formula & symmetry & case & theory & remark & result \\
\hline
aqueous [Cr(C2H6NO)(H2O)4]²⁺ & - & octahedral, quartet, ligand bound by 1 alcohol O and 1 amine N; ligand, in any protonation state: ethanolamine & ωB97M-V/SMD//B3LYP-D4 with no outer waters & - & HOMO level -9.647 eV; E$_{LUMO}$ (possibly a diffuse state) 0.337 eV; continuum solvation energy -911.0 kJ mol⁻¹; μ about the COM 9.18 D \\
clean C54 TiSi$_{2}$(001) surface & - & surface Si atom (bonded to 2 Si and 4 Ti, and to Ti of the adsorbate; 0.1 Å below the adsorbate-free surface's top heavy atom) beside reacted TiCp(NMe2)3 (split into C6H18N3Ti (on Si and Ti) and C5H5 (on Ti)), coverage 0.64 × 10¹⁴ cm⁻² & r2SCAN ΔSCF on r2SCAN+rVV10 geometries & its lab check passed, but had no case like this; the thin slab distorts; the surface is metastable, as it has a lower form; other products may be lower & Si 2p3/2 core-level binding energy (CLBE, Fermi-level reference, aligned to one measured peak) 98.81 eV; silicon 2p3/2 core-electron binding energy shift (ΔCEBE) from the same level in the substrate -0.16 eV; initial-state component of the Si 2p3/2 binding energy shift with respect to the substrate line -0.07 eV; relaxation contribution to the Si 2p3/2 chemical shift with respect to the substrate peak -0.09 eV \\
reaction NiCp2(g) + 25/2 O2(g) → Ni(s) + 10 CO2(g) + 5 H2O(g) & - & - & rev-vdW-DF2 & this method missed its lab check, putting depositions too far uphill & ΔE$_{elec}$ of reaction -53.71 eV; Δ$_{r}$G at 200 °C, p$_{i}$ = 1 bar for every gas -53.96 eV; Δ$_{r}$G at 300 °C, p$_{i}$ = 1 bar for every gas -54.10 eV; Δ$_{r}$G at 400 °C, p$_{i}$ = 1 bar for every gas -54.24 eV \\
a-InGaZnO (In:Ga:Zn = 3:1:1) & - & O atom (bonded to 2 In, 1 Ga and 1 Zn; 3.06 Å from the defect) at an O vacancy holding one H (charge -1; as H on metal; the missing O was bonded to 2 In and 2 Zn; nearest metals Zn at 1.7 Å, In at 2.2 Å, Zn at 2.3 Å, In at 2.6 Å and Zn at 3.7 Å) & HSE06 on r2SCAN geometries & such values missed their lab check; a learned potential made the glass; it may ionize in a larger cell; metals trap two of the electrons, and in HSE06 such forms are almost never as stable as charge +1 & C_Q(¹⁷O) -1.06 MHz \\
diamond(100)-(2×1) with 1 F per dimer carbon (2 per dimer) & - & etch step (*C)2(*CF)CF + HF(g) → (*C)2CF2 + *CHF (HF breaking the C-C dimer bond), A$_{cell}$ = 1.01 nm² & r2SCAN+rVV10 & - & length of the newly formed C–F bond in the product 1.42 Å; length of the newly formed C–H bond in the product 1.02 Å \\
monoclinic gallium sesquioxide & - & Zr–vacancy defect pair (ZrGa–VGa), Ga sites: CN = 4 to O, d$_{avg}$ = 1.84 Å, and CN = 4 to O, d$_{avg}$ = 1.84 Å, M = 1 μB (q = -1), 0 μB (q = -2), metastable at q = -1 & HISS & it has rearranged away from the named sites; one charge is never the lowest (negative U); the host also self-traps holes; from an extrapolated curve; such barriers missed their lab check, and real ones can be far lower & classical thermal barrier for hole capture from the 1D configuration-coordinate model, starting charge state -2 0.10 eV \\
a-InGaZnO (In:Ga:Zn = 10:1:1) & - & 9 non-hydroxyl O atoms (those within 4 Å of the defect) at interstitial H (charge -1; as a hydroxyl; nearest metals In at 2.3 Å, Zn at 2.4 Å, In at 2.5 Å, In at 2.7 Å and In at 2.9 Å) & r2SCAN & not checked against measurements; a learned potential made the glass; it may ionize in a larger cell; metals trap two of the electrons, and in HSE06 such forms are almost never as stable as charge +1; includes a lasting rearrangement of the glass; without the cell's charged background, about 0.2 eV higher per unit of positive charge & mean initial-state chemical shift in O 1s binding energy with respect to the same sites in the defect-free host -0.06 eV \\
the gas-phase abstraction Ru(EtCp)(dmpd) + F → Ru(cyclo[C(CHCH3)CHCHCHCH])(dmpd) + HF & - & dmpd: 2,4-dimethylpentadienyl & transition-state theory with Eckart tunneling on ωB97M-V//ωB97X-D3(BJ) & not checked against measurements; in ωB97M-V at 300 °C it's limited by collisions, so only an upper bound; overstated, as the saddle lies below the reactants & high-pressure-limit log₁₀(reaction efficiency per collision) at 100 °C 0.0; high-pressure-limit log₁₀(reaction efficiency per collision) at 200 °C 0.0; high-pressure-limit log₁₀(reaction efficiency per collision) at 300 °C 0.0; high-pressure-limit log₁₀(reaction efficiency per collision) at 400 °C 0.0 \\
otherwise clean InAs(001) with the β2(2×4) reconstruction & - & reaction CH3* + H* → CH4(g) (recombinative desorption) at a threefold atom at the trench's edge and the dimer atom that it bears (In-CH3 and As-H), in-plane supercell area 2.96 nm² & r2SCAN+rVV10 & this method missed its lab check on barriers; a higher saddle may lie on the way & forward activation energy 1.63 eV; reverse reaction barrier relative to the adsorbed product state 2.17 eV \\
pristine Ir(111) & - & band of the scissor of CH2 bonded to two C (2 modes per cell) at the reacting site after the step Ru(EtCp)2 → C14H17Ru* + H* (Ru(EtCp)2 dissociates at a C-H bond of an ethyl's CH3), 1.0 nm² per periodic cell & r2SCAN+rVV10 & such values missed their lab check in r2SCAN+rVV10; the product may have lower forms & intensity-weighted band center in the harmonic approximation 1444 1/cm \\
bare Ru(0001) surface & - & surface Ru atom (bonded to 9 Ru, and to N of the adsorbate; 0.1 Å above the adsorbate-free surface's top heavy atom; one of 4 alike) beside intact adsorbed W(NtBu)2(NMe2)2, coverage 0.63 × 10¹⁴ cm⁻² & r2SCAN ΔSCF on r2SCAN+rVV10 geometries & its lab check passed, but had no case like this; partly dissociated, with a bond stretched by over 18%; at best metastable, as a reacted form is lower & Ru 3d5/2 core-level binding energy (CLBE, Fermi-level reference, aligned to one measured peak) 279.76 eV; ruthenium 3d5/2 core-electron binding energy shift (ΔCEBE) from the same level in the substrate -0.23 eV; initial-state component of the Ru 3d5/2 binding energy shift with respect to the substrate line -0.16 eV; relaxation contribution to the Ru 3d5/2 chemical shift with respect to the substrate peak -0.07 eV \\
initially bare TiN(111), ending in Ti, then modified (N replaced by 3 Cl: 1.1 per nm²) & - & recoil ejection of Cl from the surface, kick along the outward normal to the Cl atom, which has 3 Cl-Ti bonds to the surface and is outermost, 0.93 nm² cell at 0 K & r2SCAN molecular dynamics & not checked against measurements & estimated residual outward kinetic energy of Cl after escape, for a recoil energy of 5.44 eV 0.22 eV; estimated residual outward kinetic energy of Cl after escape, for a recoil energy of 7.338 eV 2.15 eV \\
a-InGaZnO (In:Ga:Zn = 1:2:1) & - & Ga atom (with a share of the trapped electrons; neighbours O at 1.96, 1.98 and 2.01 Å; H at 1.76 Å; nearest metal Ga at 2.43 Å; 1.36 Å from the defect) at an O vacancy holding one H (charge -1; as H on metal; the missing O was bonded to 2 Ga and 1 Zn; nearest metals Ga at 1.4 Å, Ga at 2.1 Å, Zn at 2.6 Å, Ga at 2.9 Å and Ga at 3.1 Å) & HSE06 ΔSCF on r2SCAN geometries & not checked against measurements; a learned potential made the glass; it may ionize in a larger cell; metals trap two of the electrons, and in HSE06 such forms are almost never as stable as charge +1; without the cell's charged background, about 0.2 eV higher per unit of positive charge & gallium 2p core-level binding energy minus its mean value in the film without defects -0.57 eV \\
Ruddlesden-Popper Sr5Ti4O13 with 2 K for Sr and 2 Ta for Ti in 2 formula units & - & lowest arrangement found, stress-free, space group C2, the ideal Ruddlesden-Popper cell's axes a ≤ b & PBEsol & not checked against measurements & cell parameter a 3.898 Å; b lattice parameter 3.898 Å; lattice parameter c 36.563 Å; volume per formula unit 277.74 Å³; average cation–anion–cation bond angle between linked octahedra 170.2 deg \\
Si dangling bond (backed by three O) with added H near the interface of SiO2 on Si(001) under 1.5% biaxial tension & - & at a depth of 3.6 Å in amorphous SiO$_{2}$ from interface 2 & HSE06 & one site in one model; shallow levels aren't counted; a lower structure may be missing & charge state stable for all Fermi levels in the Si band gap 0.00 e \\
amorphous In-Zn oxide (In:Zn = 5:1) & - & O atom (bonded to 3 In and 1 Zn; 3.99 Å from the defect) at an O vacancy holding one H (charge -1; as H on metal; the missing O was bonded to 4 In; nearest metals In at 1.7 Å, In at 2.4 Å, In at 2.4 Å, In at 2.8 Å and Zn at 3.4 Å) & HSE06 on r2SCAN geometries & such values missed their lab check; a learned potential made the glass; metals trap two of the electrons, and in HSE06 such forms are almost never as stable as charge +1 & C_Q(¹⁷O) 1.92 MHz \\
Si0.5Ge0.5(100)-(2×1), with one Cl on each dimer atom & - & surface Cl atom (bonded to Ge, and to Zn of the adsorbate; 0.1 Å above the adsorbate-free surface's top heavy atom) beside reacted ZnEt2 (split into C2H5ClZn (with Cl from the slab, on Cl) and C2H5 (on Ge)), coverage 0.82 per nm² & r2SCAN ΔSCF on r2SCAN+rVV10 geometries & its lab check passed, but had no case like this; one random arrangement of the alloy; other products may be lower & BE(Cl 2p3/2) relative to E$_{vac}$ of the surface prior to adsorption (single-line experimental calibration) 204.69 eV \\
SiH$_{3}$CH$_{3}$ on Si-terminated tetragonal WSi$_{2}$(112) with 12.9 preadsorbed O atoms per nm² & - & slab cell with a surface area of 1.24 nm² & rev-vdW-DF2 & this method missed its lab check on clean surfaces; the surface itself rearranges; may include a further rebuilding of the surface & binding energy to the surface (negative if bound) -0.58 eV \\
Ca-W co-doped m-HfO$_{2}$ (P21/c), 6.25 cat% Ca and 6.25 cat% W & - & zero pressure, one Hf$_{28}$Ca$_{2}$W$_{2}$O$_{64}$ SQS & r2SCAN+rVV10 & not checked against measurements & orientationally averaged ε$_{∞}$ 4.69 \\
ZrB$_{2}$ (zirconium boride) & P6/mmm, #191 & vacancy-mediated migration of Be, substitutional on the Zr site, paired with a Zr vacancy, chemical potentials limited by the elemental phases or spontaneous vacancy formation, competing compounds neglected & PBEsol on r2SCAN geometries & the same calculation in r2SCAN missed its lab check; may not be converged with the cell's size; an upper bound; diffusion in real samples may be far faster & activation energy of diffusion with equilibrium vacancies, Zr-rich 10.15 eV; activation energy of diffusion with equilibrium vacancies, B-rich 6.90 eV \\
GaF$_{3}$(01-12) surface at its five-coordinated site & - & reaction Ga(dmae)2* + F* → Ga vacancy + GaF(dmae)2(g) (dmae = 2-dimethylaminoethoxide) at a top Ga atom (originally bonded to 5 F), 2.01 nm² slab cell & HSE06-D3(BJ)//r2SCAN+rVV10 & not checked against measurements; a state may be metastable & ΔE$_{des}$ of the etch product 5.22 eV \\
α-cristobalite SiO$_{2}$(101) at a hydroxyl coverage of 4.9 nm⁻² (one OH per silanol Si) & - & reaction O-SiH2(NHtBu)* + NH2 → O-SiH(NHtBu)* + NH3 (hydrogen abstraction by a radical; following O-H* + SiH2(NHtBu)2 → O-SiH2(NHtBu)* + tBuNH2; the grafted Si is bonded to one O of the surface), A$_{cell}$ = 1.63 nm² & HSE06-D3(BJ)//r2SCAN+rVV10 with a ωB97M-V cluster correction & not checked against measurements; depends by tenths of an eV on whether the radical is hydrogen-bonded; depends on whether the radical takes a hydrogen bond & barrier height ΔE‡ referenced to the adsorbed reactant state 0.59 eV; TS energy relative to isolated reactants 0.09 eV; reverse barrier height measured from the adsorbed product state 1.44 eV; effective barrier with desorption included (largest climb from any state to a later one along the reaction path) 0.61 eV \\
surface reaction RhCl(CO)$_{2}$(ads) → RhCl(CO)(ads) + CO(ads) on CH$_{3}$-covered Rh(211) (7.5 CH$_{3}$ per nm²) & - & slab cell with a surface area of 1.07 nm² & rev-vdW-DF2 & this method missed its lab check on clean surfaces' barriers; the layer rearranges into a higher form than its reference, and a lower one may exist & forward barrier E$_{a}$,fwd, referenced to the adsorbed reactant 0.45 eV; transition-state energy relative to the gas-phase reactant -1.53 eV; E$_{TS}$(covered) − E$_{TS}$(clean), both relative to the gas phase 2.81 eV \\
gaseous TiI2 & - & name: titanium diiodide & binary-encounter-Bethe (BEB) theory on Hartree-Fock orbitals with an ωB97M-V threshold & not checked against measurements & ionization rate constant K$_{iz}$ for Maxwellian electrons at T$_{e}$ = 2 eV 8.3e-16 m³/s; ionization rate constant K$_{iz}$ for Maxwellian electrons at T$_{e}$ = 3 eV 5.9e-15 m³/s; ionization rate constant K$_{iz}$ for Maxwellian electrons at T$_{e}$ = 5 eV 3.2e-14 m³/s; ionization rate constant K$_{iz}$ for Maxwellian electrons at T$_{e}$ = 10 eV 1.3e-13 m³/s \\
Fe & Im-3m & cleavage through a sheet of interstitial H in the (100) plane, 3.22 H per nm² or 1 per 4 primitive cells of the plane, neutral cell, cut between atomic planes 1.39 Å apart & PBEsol & not checked against measurements & change in work of separation per H solute atom vs. the undoped crystal, without surface relaxation -0.52 eV; peak tensile stress in unrelaxed cleavage 39.4 GPa; change in peak cohesive stress (σ$_{max}$ − σ$_{max}$,pure)/σ$_{max}$,pure -4.0 % \\
Ge(110) with a monolayer of H (one on each outermost Ge atom) & - & etch step (*Ge)(*GeH)2Ge(OH) + H2O(g) + NH3(g) → (*Ge)(*GeH)Ge(OH)2 + *GeH2 + NH3(g) (H2O breaking the Ge-Ge chain bond, with NH3 as the proton's relay), A$_{cell}$ = 1.36 nm² & RPBE//r2SCAN+rVV10 & r2SCAN+rVV10 missed its lab check on barriers & ΔE‡ relative to the adsorbed reactants 2.42 eV; TS energy relative to isolated reactants 2.09 eV; activation energy of the reverse reaction starting from the adsorbed products 0.49 eV \\
wurtzite gallium mononitride & P6$_{3}$mc, #186 & Fe–Sc defect pair (FeGa–ScGa), charge +1, spin 2, about C1 symmetry, nucleus: Sc with 4 N at 2.04 to 2.13 Å, part of the defect, 3.2 Å from the atom with the most spin & DD-PBE0 on HSE06 geometries & - & spin-up minus spin-down electron count in the atom's Voronoi cell 0.004 electrons \\
HfZrO$_{4}$ (hafnium zirconate) & Pc, #7 & Al–F defect pair (AlHf–FO), polar orthorhombic phase, Hf and Zr in alternate (001) planes, charge -1, spin 1/2, on the O site with 2 Hf and 1 Zr at a mean 2.11 Å, about C1 symmetry, nucleus: Zr with 6 O at 2.05 to 2.25 Å and 1 F at 2.56 Å, with the most spin & HSE06 & hardly checked against measurements for such a metal; the orbital term is left out, and may be large; the isotropic part lacks core polarization & axial hyperfine parameter b of ⁹¹Zr (defined by A∥ = a + 2b) -16.7 MHz \\
bare α-Al2O3(0001) & - & W atom (in Cl2OW; bonded to O and 2 Cl, and to 2 O of the surface) of reacted WOCl4 (split into Cl2OW (on Al and O) and 2 × Cl (on Al)), coverage 0.73 per nm² & PBEsol ΔSCF on r2SCAN+rVV10 geometries & its lab check passed, but had no case like this; its calibration, in a metal, may not carry over; other products may be lower; less sure, as electrons probably drifted into a level that the hole pulls down; less sure for a transition metal in a compound & BE(W 4f7/2) relative to E$_{vac}$ of the surface prior to adsorption (single-line experimental calibration) 40.32 eV \\
a-InGaZnO (In:Ga:Zn = 3:1:2) & - & O atom (bonded to 1 In and 2 Zn; 3.57 Å from the defect) at an O vacancy with one H 2.8 Å away (charge -1; as H on metal; the missing O was bonded to 1 In, 1 Ga and 2 Zn; the metals nearest to the vacant site are Ga at 1.5 Å, In at 1.8 Å, Zn at 2.7 Å, Zn at 2.9 Å and Zn at 3.0 Å) & LAK on r2SCAN geometries & such values missed their lab check; a learned potential made the glass; it may ionize in a larger cell; metals trap two of the electrons, and in HSE06 such forms are almost never as stable as charge +1 & C_Q(¹⁷O) 3.70 MHz \\
amorphous InGaO_x (In/Ga = 1/5) & - & O atom (bonded to 3 Ga; 2.61 Å from the defect) at an O vacancy with one H 2.8 Å away (charge -1; as H on metal; the missing O was bonded to 3 Ga; the metals nearest to the vacant site are Ga at 1.5 Å, Ga at 1.7 Å, Ga at 2.2 Å, Ga at 3.2 Å and Ga at 3.3 Å) & HSE06 on r2SCAN geometries & such values missed their lab check; a learned potential made the glass; metals trap two of the electrons, and in HSE06 such forms are almost never as stable as charge +1 & C_Q(¹⁷O) 6.52 MHz \\
O vacancy near the interface of amorphous SiO2 on rutile SnO2(101) & - & 1.9 Å into the rutile SnO2 from interface 1, total charge 0, reaction: the O vacancy + H2 → 2 H on its cations & HISS & one path at one site in one model; the H2 is bound to the site; not checked against measurements & initial-state energy relative to the isolated neutral site and gas-phase H$_{2}$ 1.34 eV; TS energy referenced to the separated reactants, neutral site and gas-phase H$_{2}$ 1.47 eV; final-state energy relative to the isolated neutral site and gas-phase H$_{2}$ -0.25 eV \\